## Sc3Pd2Al3Si [P-62m], (10-10) surface, 6.1 Å film
r2SCAN results
remark: doubtful
N(E) within ~0.2 eV of E_F: 0.740 states/eV per atom

## Hf2CrRh [P4/mmm, No. 123], (110)-oriented surface, 6.8 Å thick film
HISS results
N(E) within ~0.2 eV of E_F: 0.480 states/eV per atom
spin polarization P close to the Fermi level: -36.81 %
highest spin moment of any atom: 3.903 μB

## α-Ti [P6_3/mmc, No. 194], (10-11)-oriented surface, 11.0 Å thick film
HISS results
N(E) within ~0.2 eV of E_F: 0.591 states/eV per atom

## Zr2Se3Te [C2/m, No. 12], sheet, 2 layers thick
vdW-DF-C09 results
N(E) within ~0.2 eV of E_F: 0.099 states/eV per atom